{"formula": "Ir3GeSi2", "sg": "Pnma, orthorhombic", "case": "(031) facet", "xc": "r²SCAN", "surface energy per unit area [J m-2]": 1.65}
{"formula": "LiAgB2S4", "sg": "I-4, tetragonal", "case": "(102) facet", "xc": "r²SCAN", "surface energy per unit area [J m-2]": 0.39}
{"formula": "YIr", "sg": "Cmcm, orthorhombic", "case": "(010) facet", "xc": "r²SCAN", "surface energy per unit area [J m-2]": 1.19}
{"formula": "ZrGe8Si3Se24", "sg": "P1, triclinic", "case": "(2-11) facet", "xc": "r2SCAN+rVV10", "surface energy per unit area [J m-2]": 0.53}
{"formula": "MoIr2Pt6", "sg": "P-31m, trigonal", "case": "(0001) facet", "xc": "r²SCAN", "surface energy per unit area [J m-2]": 1.57}
{"formula": "Lu2Hf3", "sg": "P21/m", "case": "(010) surface", "xc": "r²SCAN", "surface energy per unit area [J m-2]": 1.62}
{"formula": "SrTi3O7", "sg": "P21/m, monoclinic", "case": "(010) facet", "xc": "r²SCAN", "surface energy per unit area [J m-2]": 0.99}
{"formula": "Sn7Nb12O44", "sg": "P-1, triclinic", "case": "(10-1) facet", "xc": "r²SCAN", "surface energy per unit area [J m-2]": 1.20}